Computed values

Formula & Case & Method & Remark & Result \\
\hline
CH3OH adsorbed on the Mo(110) surface & - & r2SCAN+rVV10//rev-vdW-DF2 & the same calculation in rev-vdW-DF2 missed its lab check & adsorption energy ΔE_ads (exothermic negative) -0.96 eV; energy of formation from CH4(g), H2O(g) and H2(g) 0.31 eV \\
BuOH adsorbed on bare β-Mo2N(001) & coverage 0.69 per nm², intact & vdW-DF2 & the same calculation in r2SCAN+rVV10 missed its lab check; the surface is metastable, as it has a lower form & adsorbate binding energy Eb (more negative = stronger binding) -1.02 eV \\
NbCl5 on beta-Si3N4 (0001) having 6.0 NH2/nm² plus 6.0 NH/nm² & coverage 0.67 per nm², intact & rev-vdW-DF2//r2SCAN+rVV10 & not checked against measurements & adsorbate binding energy Eb (more negative = stronger binding) -1.25 eV \\
H2Se adsorbed on the amorphous SiO2 surface carrying 4.1 OH per square nanometre & coverage 0.69 per nm², intact & r2SCAN+rVV10 & this method missed its lab check; one small patch, and a learned potential made the glass; the surface is metastable, as it has a lower form & adsorbate binding energy Eb (more negative = stronger binding) -0.50 eV \\
EtCOOH adsorbed on amorphous Al2O3 with 7.2 OH per nm² & coverage 0.90 per nm², intact & rev-vdW-DF2//r2SCAN+rVV10 & not checked against measurements; one small patch, and a learned potential made the glass; the surface is metastable, as it has a lower form & adsorbate binding energy Eb (more negative = stronger binding) -1.33 eV \\
SiH4 on hydroxylated monoclinic HfO2(001) with 7.6 bridging OH per nm² & coverage 0.95 per nm², intact & r2SCAN+rVV10 & not checked against measurements & adsorbate binding energy Eb (more negative = stronger binding) -0.34 eV \\
RuCp2 adsorbed on Ru(0001) precovered with 1.9 (Cp) per nm² & 1.59 nm² cell & r2SCAN+rVV10//rev-vdW-DF2 & the same calculation in rev-vdW-DF2 missed its lab check on clean surfaces & adsorption energy ΔE_ads (exothermic negative) -0.76 eV \\
benzaldehyde adsorbed on bare monoclinic WO3(001) & coverage 0.92 per nm², intact & HSE06-D3//r2SCAN+rVV10 & - & adsorbate binding energy Eb (more negative = stronger binding) -1.23 eV \\
HCl on 1 ML CH3-capped Si(111) (one CH3 atop each top Si) & coverage 0.87 per nm², intact & rev-vdW-DF2//r2SCAN+rVV10 & not checked against measurements & adsorbate binding energy Eb (more negative = stronger binding) -0.13 eV \\
Hf(NMe2)4 adsorbed on bare anatase TiO2(101) & coverage 0.52 per nm², intact & r2SCAN+rVV10 in VASP & not checked against measurements; partly dissociated, with a bond stretched by over 18% & adsorbate binding energy Eb (more negative = stronger binding) -3.66 eV \\
SiHCl3 on Si-terminated tetragonal MoSi2(112) in the presence of preadsorbed fluorine (16.9 × 10¹⁴ atoms/cm²) & 1.24 nm² cell & rev-vdW-DF2 & this method missed its lab check on clean surfaces; the surface itself rearranges; may include a further rebuilding of the surface & adsorption energy ΔE_ads (exothermic negative) -0.37 eV; ΔΔE_ads vs. clean surface (positive = weaker binding) 0.03 eV \\